Simulation summary

Task: estimate the r2SCAN with semicore states result for an O atom (bonded to 1 In and 2 Zn at 1.90 to 2.11 Å) in a-In–Ga–Zn–O with cation ratio In:Ga:Zn = 1:3:6 (defect-free, quenched sample 8) (remark: such values missed their lab check; a learned potential made the glass).
Answer: nuclear quadrupole coupling constant C_Q of ¹⁷O 5.17 MHz

Task: estimate the LAK on r2SCAN geometries result for an O atom (bonded to 4 Zn; 3.44 Å from the defect) at interstitial H (charge -1; as H on metal; nearest metals Zn at 1.7 Å, Zn at 1.8 Å, Zn at 2.9 Å, Zn at 3.0 Å and Ga at 3.1 Å) in amorphous Ga-Zn-O with Ga:Zn = 1:5 (remark: such values missed their lab check; a learned potential made the glass; usually not the lowest form at this charge).
Answer: nuclear quadrupole coupling constant C_Q of ¹⁷O 2.45 MHz

Task: estimate the DFT-r2SCAN result for an O atom (bonded to 3 In and 1 Ga; 3.53 Å from the defect) at interstitial H (charge -1; as a hydroxyl; nearest metals Zn at 2.4 Å, In at 2.7 Å, In at 3.1 Å, Ga at 3.1 Å and Ga at 3.2 Å) in a-In–Ga–Zn–O with cation ratio In:Ga:Zn = 4:1:1 (remark: such values missed their lab check; a learned potential made the glass; it may ionize in a larger cell; metals trap two of the electrons, and in HSE06 such forms are almost never as stable as charge +1; includes a lasting rearrangement of the glass).
Answer: nuclear quadrupole coupling constant C_Q of ¹⁷O -2.49 MHz and EFG asymmetry parameter η 0.70

Task: estimate the LAK on r2SCAN geometries result for an O atom (bonded to 2 Ga and 1 Zn at 1.83 to 1.96 Å) in a-In–Ga–Zn–O with cation ratio In:Ga:Zn = 1:4:1 (defect-free, quenched sample 3) (remark: such values missed their lab check; a learned potential made the glass).
Answer: nuclear quadrupole coupling constant C_Q of ¹⁷O 5.11 MHz

Q: What does r2SCAN with semicore states give for an O atom (bonded to 1 In and 2 Ga at 1.88 to 2.15 Å) in a-In–Ga–Zn–O with cation ratio In:Ga:Zn = 2:3:1 (defect-free, quenched sample 3) (remark: such values missed their lab check; a learned potential made the glass)?
A: The nuclear quadrupole coupling constant C_Q of ¹⁷O is 5.74 MHz.

Task: estimate the DFT-r2SCAN result for an O atom (bonded to 1 In, 1 Ga and 2 Zn; to 1 Ga and 2 Zn without the defect; 2.94 Å from the defect) at two interstitial H from a split H2 (charge 0; as one H on metal and a hydroxyl; the metals nearest to either H are Zn at 1.6 Å, In at 2.7 Å, In at 2.8 Å, Zn at 2.8 Å and In at 3.1 Å) in amorphous In-Ga-Zn oxide (In:Ga:Zn = 2:1:2) (remark: such values missed their lab check; a learned potential made the glass).
Answer: nuclear quadrupole coupling constant C_Q of ¹⁷O -2.29 MHz and EFG asymmetry parameter η 0.57

Q: What does r2SCAN with semicore states give for an O atom (bonded to 2 In and 1 Ga at 1.89 to 2.02 Å) in amorphous In-Ga-O with In:Ga = 1:2 (defect-free, quenched sample 5) (remark: such values missed their lab check; a learned potential made the glass)?
A: The nuclear quadrupole coupling constant C_Q of ¹⁷O is 6.05 MHz.

Task: estimate the HSE06 on r2SCAN geometries result for an O atom (bonded to 4 In; 3.41 Å from the defect) (the lower in coupling of 2 such) at an O vacancy (charge +2; the missing O was bonded to 2 In and 1 Zn; nearest metals Zn at 2.2 Å, In at 2.3 Å, In at 2.9 Å, Ga at 3.0 Å and In at 3.6 Å) in a-In–Ga–Zn–O with cation ratio In:Ga:Zn = 10:1:1 (remark: such values missed their lab check; a learned potential made the glass).
Answer: nuclear quadrupole coupling constant C_Q of ¹⁷O 0.90 MHz

Q: What does r2SCAN with semicore states give for an O atom (bonded to 2 In and 1 Zn at 1.94 to 2.15 Å) in a-In–Ga–Zn–O with cation ratio In:Ga:Zn = 2:1:3 (defect-free, quenched sample 3) (remark: such values missed their lab check; a learned potential made the glass; the sign means little, as η is near 1)?
A: The nuclear quadrupole coupling constant C_Q of ¹⁷O is 2.51 MHz.

Task: estimate the DFT-r2SCAN result for an O atom (bonded to 1 In and 2 Ga; 3.52 Å from the defect) at an O vacancy with one H 3.6 Å away (charge -1; as H on metal; the missing O was bonded to 2 In and 1 Ga; the metals nearest to the vacant site are Zn at 1.5 Å, In at 1.9 Å, Zn at 2.1 Å, Zn at 2.6 Å and Ga at 3.0 Å) in amorphous InGaZnO₄ generated with a cooling rate of 270 K/ps (remark: such values missed their lab check; a learned potential made the glass; metals trap two of the electrons, and in HSE06 such forms are almost never as stable as charge +1; includes a lasting rearrangement of the glass).
Answer: nuclear quadrupole coupling constant C_Q of ¹⁷O 3.22 MHz and EFG asymmetry parameter η 0.38

Task: estimate the LAK on r2SCAN geometries result for an O atom (bonded to 2 In and 2 Zn; 3.27 Å from the defect) at an O vacancy holding one H (charge +1; as H on metal; the missing O was bonded to 1 In and 2 Zn; nearest metals Zn at 1.7 Å, Zn at 1.9 Å, In at 2.2 Å, Zn at 3.3 Å and Zn at 3.5 Å) in amorphous In-Zn-O with In:Zn = 1:1 (remark: such values missed their lab check; a learned potential made the glass).
Answer: nuclear quadrupole coupling constant C_Q of ¹⁷O -1.62 MHz

Task: estimate the LAK on r2SCAN geometries result for an O atom (neighbours Ga at 1.83 Å (which has 4 O), Ga at 1.91 Å (4 O), Zn at 2.00 Å (5 O); 2.59 Å from the defect) at an O vacancy (charge 0; the missing O was bonded to 3 Ga; nearest metals Ga at 1.5 Å, Ga at 1.8 Å, Ga at 2.4 Å, Zn at 3.2 Å and Ga at 3.5 Å) in amorphous Ga-Zn-O with Ga:Zn = 5:1 (remark: such values missed their lab check; a learned potential made the glass).
Answer: nuclear quadrupole coupling constant C_Q of ¹⁷O 5.69 MHz and EFG asymmetry parameter η 0.68